DFT results

Hf4ZrBN4 in I4/m by LDA → electronic density of states near the Fermi level (within about 0.2 eV) 0.252 states/eV per atom
monoclinic C8H18N2Te4 in No. 12 by rVV10 → volume per atom 13.4 Å³/atom
monoclinic Sn2Pb2HgTe5 in No. 8 by SCAN+rVV10 → electronic density of states near the Fermi level (within about 0.2 eV) 0.237 states/eV per atom
orthorhombic MnFeCo3Ni3 in No. 66, -1% equibiaxial strain in (001) by HSE06 → electronic density of states near the Fermi level (within about 0.4 eV) 0.246 states/eV per atom, degree of spin polarisation around EF -19.95 %, maximum local spin moment 3.822 Bohr magnetons
orthorhombic CBrF3 in No. 36, at the lattice parameters of CClF3 by RS-DDH → calculated lowest direct bandgap 9.189 eV
monoclinic TaTiSi4 in No. 13, -0.75% equibiaxial strain in (100) by r2SCAN → distance from tantalum to the furthest atom in its first coordination sphere 3.207 angstrom, relative change in the (100) interplanar spacing 0.336 %
cubic SrCu4Sn in No. 216 by PBEsol → polycrystalline P-wave velocity 4.266 km s⁻¹, transverse acoustic velocity vT in polycrystalline form 2.219 km s⁻¹, ΘD (elastic) 292.1 K
trigonal In3AlP3As in No. 156 by r2SCAN → volume per atom 25.0 Å³/atom
rhombohedral Pb2Cd2SnSe5 in No. 160, R3m-type order, 25% pairs of dissimilar atoms by HSE06 (remark: doubtful: it includes the strain energy of another functional's geometry) → relative energy taking the R-3m atomic ordering with 0% unlike-species pairs as zero 0.325 meV atom⁻¹
MnFeRhGe in F-43m by PBEsol → formation enthalpy -0.26 eV per atom
tetragonal Ti2ZnGa in No. 123 by PBEsol → lowest Γ-point phonon frequency excluding acoustic modes (imaginary reported as negative) 155.2 cm⁻¹
trigonal Hg5ZnSe5Te in No. 143 by Stillinger-Weber (force field) → volume per atom 28.0 Å³/atom
cubic CaSiO3 perovskite in No. 221, 3 GPa by N12 → electron band mass 0.43 m_e
monoclinic MgAlSc8Cd2Zn4 in No. 10 by MACE-MPA-0 (machine-learned potential) → compression modulus 61 GPa
triclinic C6H8N10O10 in No. 2, 6 GPa by rVV10 (remark: doubtful) → harmonic mean of the directional hole effective masses 2.276 m_e
tetragonal Pb2Sn2SSe3 in No. 99 by PET-OMAD-S (machine-learned potential) → lowest Γ-point phonon frequency excluding acoustic modes (imaginary reported as negative) 18.07 cm⁻¹